Zn2SSe (Ima2) was studied in AM05, where its formation energy per atom equals -0.70 eV per atom. PbCdS2 (R-3m, rhombohedral) was studied in PET-MAD-S 1.6 (machine-learned potential), where its formation energy per atom equals -0.72 eV per atom.